First-principles data

[DFT (PBEsol)] Heusler TiCo2Al, Mn on the Ti site, 1 out of 8: substitution energy E_sub = 1.16 eV
[r²SCAN-L] TaSn2 [P6422], (0001) surface, 9.8 Å film (remark: doubtful: it includes the strain energy of another functional's geometry): surface energy γ = 1.18 J/m^2
[r2SCAN meta-GGA] TiMoC [No. 160], (11-20) facet, thickness t = 4.5 Å: DOS near E_F (about ±0.2 eV) = 0.965 states/eV per atom
[HSE06 hybrid DFT] La3GeN [No. 127], (100) facet, thickness t = 7.0 Å: DOS near E_F (about ±0.2 eV) = 1.011 states/eV per atom
[DFT (PBEsol)] SrCuGa2Al [No. 119], Au on the Cu site, 1 out of 5: DOS near E_F (about ±0.4 eV) = 0.367 states/eV per atom
[MACE-MPA-0 (machine-learned potential)] Sc2O [No. 141]: atomic volume = 15.8 Å^3/atom
[r2SCAN meta-GGA] Mg2RhSn [No. 194], Pd on the Rh site, 1 out of 8: DOS near E_F (about ±0.4 eV) = 0.328 states/eV per atom
[LAK] cubic double perovskite Sr2AlSbO6, neutral Sb vacancy defect, 40 atoms/cell: maximum local spin moment = 0.490 Bohr magnetons
[HSE06 hybrid DFT] ordered PbSe0.75Te0.25 [No. 11], (001) facet, thickness t = 10.1 Å: ionization energy = 5.13 eV
[SCAN] MgPtO3 [No. 161], In on the Mg site, 1 out of 8 (remark: doubtful: the moment doesn't fit the electron count, so bands are partly filled on this k-mesh): R at 589 nm = 29.13 %, n(589 nm) = 3.324, extinction coefficient κ (λ = 589 nm) = 0.252, n(193 nm) = 1.201, extinction coefficient κ (λ = 193 nm) = 1.290
[HSE06 hybrid DFT] Cd5HgSbSe5 [No. 146], widely separated impurity pair (remark: doubtful: it includes the strain energy of another functional's geometry): pair interaction energy E_int (negative values indicate attraction) = -0.011 eV
[DFT (PBEsol)] Sr2IrPtSn4 [No. 38]: theoretical band gap = 0.00 eV
[DFT (PBEsol)] Ag2In3 [C2/m], (100) surface, 4.5 Å film (remark: doubtful: the k-mesh, or the interpolation on it, may be too coarse): work function φ = 4.24 eV
[r²SCAN+rVV10] TiMnPtAl [F-43m], Sc substituting for Ti, 1 in 8 (remark: doubtful: the moment doesn't fit the electron count, so bands are partly filled on this k-mesh): theoretical gap between the highest occupied and lowest unoccupied levels = 0.000 eV
[DFT (PBEsol)] NbMo5Pt2 [No. 115]: atomic volume = 15.5 Å^3/atom
[DFT (PBEsol)] FeCu8 [No. 139], (001) facet, thickness t = 5.3 Å (remark: not the ground state): work function φ = 4.71 eV